AgPS4 (space group #2) by r2SCAN+rVV10 → elastic tensor component C24 11.9 GPa, elastic tensor component C25 -11.2 GPa, elastic tensor component C26 -10.9 GPa, elastic tensor component C34 11.1 GPa, elastic tensor component C35 -13.0 GPa, elastic tensor component C36 -11.9 GPa
PdCu2AgCl8 (space group #10) by HSE06 → computed smallest valence-to-conduction band separation at the same k-point 1.02 eV
Ba2N2S (space group C2/c) by r2SCAN+rVV10 → CBM effective mass 0.92 mₑ
Zn2IrRh9 (space group #123) by r²SCAN → imaginary dielectric function ε_2 (interband only) at 3 eV 16, imaginary dielectric function ε_2 (interband only) at 5 eV 5.4
TiNb6Mo2 (space group C2/m) by r²SCAN → real permittivity ε′ at 633 nm -4.1, imaginary permittivity ε″ at 633 nm 24
RbYTe2O8 (space group C2/c) by r²SCAN → Te 5p orbital occupancy per atom 1.3, occupied Te 5p band centre relative to the VBM -5.19 eV, O 2p orbital occupancy per atom 5.0, occupied O 2p band centre relative to the VBM -2.11 eV
IrDyF7 (space group #4) by r²SCAN → atomic volume 14.3 A^3/atom
Sm3Ba3NaSi6O20 (space group #40) by r²SCAN → electron effective mass along b 0.51 mₑ, m_e* along c 0.51 mₑ, electron effective mass along a 0.53 mₑ
Na2AgCuF8 (space group P-1) by r²SCAN → atomic volume 13.7 A^3/atom
RbLi2F3 (space group I4/mmm) by r2SCAN + spin-orbit coupling → spin-splitting energy ΔE (VB) 0.00 meV, coefficient α of the SOC-induced valence-band spin splitting 0.00 eV Å, spin splitting Δ_CB 0.00 meV, conduction band spin splitting parameter α_c 0.00 eV Å
alpha-potassium tetrafluoroargentate(II) by r²SCAN → slope of ln(magnetic moment) vs. ln(volume) 0.10, K 41.1 GPa
InBiTl2Br6 (space group #146) by r2SCAN+rVV10 → CBM effective mass 1.60 mₑ
Pt5GeSb (space group #123) by r²SCAN → imaginary dielectric function ε_2 (interband only) at 3 eV 15, imaginary dielectric function ε_2 (interband only) at 5 eV 7.4
GaIr2SrGe (space group #129) by r²SCAN → imaginary dielectric function ε_2 (interband only) at 0.5 eV 38, imaginary dielectric function ε_2 (interband only) at 0.75 eV 52, imaginary dielectric function ε_2 (interband only) at 1 eV 32, imaginary dielectric function ε_2 (interband only) at 1.25 eV 23, imaginary dielectric function ε_2 (interband only) at 1.5 eV 21, imaginary dielectric function ε_2 (interband only) at 2 eV 20
Cu4AgF8 (space group #12) by r2SCAN+U → average Bader volume per Ag atom 21.6 Å3, average Bader volume per Cu atom 10.1 Å3, average Bader volume per F atom 14.2 Å3
ordered Sr0.75Ca0.25Si2 (space group #155) by r²SCAN → Si–Si nearest-neighbor distance 2.37 Å, d_NN(Ca–Si) 3.20 Å, d_NN(Sr–Si) 3.22 Å